Simulation summary

Calculations on substitutional Cl on the Rh site at the Σ3 (112)[1-10] symmetric tilt grain boundary of CsCl-type RhAl (0.87 nm² per solute atom) with DFT (PBEsol) (remark: not checked against measurements) yield a segregation energy from a substitutional site in bulk RhAl (negative if bound) (most stable site) of -1.49 eV.